Calculated properties

Formula  Case  Functional  Remark  Result
chlorinated monoclinic HfO2(-111) with 2.3 terminal and 6.9 bridging Cl per nm²  recoil ejection of Cl from the surface, kick 50° from the outward normal at a random open azimuth to the Cl atom, which has 1 Cl-Hf bond to the surface and is outermost, 1.31 nm² cell at 0 K, one trajectory after a recoil of 9.236 eV  r2SCAN molecular dynamics  -  spin moment inside the atomic spheres of the chlorine at 11.64 fs 0.00 μB; spin moment inside the atomic spheres of the chlorine at 25.7 fs 0.00 μB; spin moment inside the atomic spheres of the chlorine at 39.38 fs 0.00 μB; spin moment inside the atomic spheres of the chlorine at 55.43 fs 0.00 μB; spin moment inside the atomic spheres of the chlorine at 73.83 fs 0.00 μB; spin moment inside the atomic spheres of the chlorine at 94.5 fs 0.28 μB
pristine Mo(100) after an uptake of 1.3 Cl atoms nm⁻²  recoil ejection of Cl from the surface, kick along the outward normal to the Cl atom, which has 2 Cl-Mo bonds to the surface and is outermost, 0.79 nm² cell at 0 K, one trajectory after a recoil of 4.892 eV  r2SCAN molecular dynamics  the fragment may still share charge with the slab where its flight was stopped  spin moment inside the atomic spheres of the chlorine at 10.19 fs 0.00 μB; spin moment inside the atomic spheres of the chlorine at 22.19 fs 0.00 μB; spin moment inside the atomic spheres of the chlorine at 36.3 fs 0.00 μB; spin moment inside the atomic spheres of the chlorine at 50.09 fs 0.00 μB; spin moment inside the atomic spheres of the chlorine at 69.33 fs 0.00 μB